Calculated properties

Within r²SCAN+rVV10, MgPt₃O₈ in R3̄m, #166 is found to have a worst-axis ρ0λ of 385 ×10⁻¹⁶ Ω m².
Within DFT (r2SCAN), UFe2B6 in Immm is found to have a partial DOS of U 6d states at EF per eV and U atom of 0.15, a partial DOS of U 5f states at EF per eV and U atom of 2.10, a partial DOS of Fe 3d states at EF per eV and Fe atom of 0.89 and a partial DOS of B 2p states at EF per eV and B atom of 0.10.